We ran DFT (r2SCAN) on the (110) surface of Ba4Si23 (Pm-3n) (ending in BaSi2 (out of BaSi4) over 2 Si) and found that its work function φ is 2.94 eV.
When the (0001) surface of Zr6SiSb2 (P-62m) (ending in Zr3Si over Zr3Sb2) is calculated with DFT (r2SCAN), the work function φ is 3.14 eV.
When the (110) surface of Ti7VN8 (Fm-3m) (ending in Ti3VN4 over Ti4N4) is calculated with DFT (r2SCAN), the work function φ is 3.19 eV.
When the (100) facet of orthorhombic ScRhSi (Pnma, no. 62) (Sc termination above Rh) is calculated with DFT (r2SCAN), the work function φ is 2.70 eV.
When the (110) facet of antiperovskite Ti3AlC (2 Ti termination above TiAlC) is calculated with DFT (r2SCAN), the work function φ is 3.23 eV.
We ran DFT (r2SCAN) on the (0001) surface of Zr5ZnSb3 (P63/mcm) (ending in Zr3Sb3 over Zr2Zn) and found that its work function φ is 3.78 eV.
When the (02-21) surface of Cu3VTe3S (R3m) (ending in Cu over 2 Cu) is calculated with DFT (r2SCAN), the work function φ is 5.53 eV.
We ran DFT (r2SCAN) on the (110) facet of tetragonal Y2Pt2In (P4/mbm, no. 127) (2 In termination above Y) and found that its work function φ is 4.17 eV.
We ran DFT (r2SCAN) on the (001) facet of tetragonal YRu4B4 (I41/acd, no. 142) (2 B termination above 2 Ru) and found that its work function φ is 5.02 eV.
We ran DFT (r2SCAN) on the (0001) surface of Sc2Co3Ir (R-3m) (ending in half a plane of Ir over Sc) and found that its work function φ is 3.43 eV.
When the (100) facet of tetragonal Sr2Pd3CuSn4 (P-4m2, no. 115) (SrPd2Sn2 termination above SrPdCuSn2) is calculated with DFT (r2SCAN), the work function φ is 3.90 eV.
We ran DFT (r2SCAN) on the (10-11) facet of C40 CrSi2 (2 Si termination above Si) and found that its work function φ is 4.92 eV. Experimentally, CrSi2 (P6222) has a work function of 3.7 eV.
When the (001) facet of orthorhombic ScB2C2 (Pbam, no. 55) (Sc termination above B2C2) is calculated with DFT (r2SCAN), the work function φ is 3.84 eV.
When the (001) facet of tetragonal Ba9In4N (I4/m, no. 87) (Ba9In4N termination above Ba9In4N) is calculated with DFT (r2SCAN), the work function φ is 2.59 eV.
When the (10-11) surface of V4Al23 (P63/mmc) (ending in Al over Al and 6 Al) is calculated with DFT (r2SCAN), the work function φ is 4.48 eV.
When the (101) facet of tetragonal Ce5Tl3 (I4/mcm, no. 140) (Tl termination above Ce) is calculated with DFT (r2SCAN), the work function φ is 3.27 eV.
We ran r2SCAN+rVV10 on the (210) facet of maslovite (BiPtTe) (a half-occupied layer of Pt termination above BiTe) and found that its work function φ is 4.49 eV.
When the (110) facet of half-Heusler HfPdSn (HfPdSn termination above HfPdSn) is calculated with DFT (r2SCAN), the work function φ is 4.14 eV.
We ran DFT (r2SCAN) on the (100) facet of cubic TmNi4Cd (F-43m, no. 216) (Cd termination above 2 Ni) and found that its work function φ is 4.29 eV.
When the (10-11) facet of hexagonal LaCrGe3 (P63/mmc, no. 194) (2 Ge termination above Cr) is calculated with DFT (r2SCAN), the work function φ is 4.80 eV.
We ran DFT (r2SCAN) on the (10-10) facet of trigonal YbZn2As2 (P-3m1, no. 164) (ZnAs termination above ZnAs) and found that its work function φ is 5.51 eV.
When the (100) facet of B2 AuZn (Pm-3m, no. 221) (a half-occupied layer of Au termination above Zn) is calculated with DFT (r2SCAN), the work function φ is 4.65 eV.
We ran DFT (r2SCAN) on the (110) facet of tetragonal Co8Ge (I4/mmm, no. 139) (Co2Ge termination above 3 Co) and found that its work function φ is 4.29 eV.
We ran DFT (r2SCAN) on the (001) facet of tetragonal La2Ni5C3 (P4/mbm, no. 127) (a half-occupied layer of La2Ni termination above Ni4C3) and found that its work function φ is 2.15 eV.